Formula; Space group; Method; Elastic modulus C44 [GPa]; Largest normal-mode wavenumber at the simulation cell's Brillouin-zone center [cm-1]; Ir4Co–Ir4Ru mixing energy (I4/m endmembers as reference) [meV/atom]; ν_VRH; Isotropic aggregate V_P [km/s]; Polycrystalline transverse sound velocity [km/s]
Ir12Co2Ru intermetallic; I4/m; PET-OMat-S (machine-learned potential); 233.5; 213.2; 5.988; 0.233; 5.319; 3.137